DFT results

formula; symmetry; system; method; remark; result
HfRhGa; P-62m; -; r2SCAN+SOC; -; volume 16 Å³/atom
Ag₂SeSiTe₂; Cmc2₁, orthorhombic; -0.8% biaxial strain in the (100) plane; PBE0; -; calculated band gap 1.8 eV
Fe₃Ni; Pm-3n, cubic; -; DFT-r2SCAN; -; calculated band gap 0.0 eV
Hg₃Mg₂O₆Zn; C2/m, monoclinic; -; GW (G0W0 from PBE); -; calculated smallest direct gap 2.934 eV
N₅Nb₂Ta₂V; P-6m2, hexagonal; -1.5% biaxial strain in the (0001) plane; DFT-r2SCAN; -; strain normal to the (0001) plane 0.527 %
Ni₃Pt₂Rh; P3m1, trigonal; -; DFT-PBEsol; -; "density of states within about 0.2 eV of the Fermi level 1.743 states/eV per atom; spin polarisation near the Fermi level -49.59 %; largest spin moment on one atom 0.822 μB"
As₃Ba₂Cu₃Sr; R32, rhombohedral; +0.5% uniaxial strain along [11-20]; DFT-PBEsol; -; "density of states within about 0.4 eV of the Fermi level 0.294 states/eV per atom; energy relative to the unstrained cell 0.193 meV/atom; uniaxial stress, positive in tension 0.568 GPa"
Mg2SeTe; Pmc21; Pm order with 67% unlike pairs; DD-RSH-CAM; doubtful: a label or description may not fit the structure that was computed; calculated band gap 3.5 eV
AlCo₄Mn₃; Cmmm, orthorhombic; -; DFT-PBEsol; -; "density of states within about 0.2 eV of the Fermi level 0.601 states/eV per atom; spin polarisation near the Fermi level 88.93 %; largest spin moment on one atom 2.688 μB"
C2Cl2FNS; P212121; +1.2% biaxial strain in the (001) plane; rVV10; -; calculated band gap 3.5 eV
GeSeTe; -; 2D sheet, on the lattice of PtSeTe; r2SCAN+rVV10; doubtful: a control may not isolate what it is meant to, or may not be quite as described; density of states within about 0.2 eV of the Fermi level 0.652 states/eV per atom
Cd₃MgTe₄; I-42m, tetragonal; -0.75% biaxial strain in the (110) plane; PET-OMat-S (machine-learned potential); -; volume 36 Å³/atom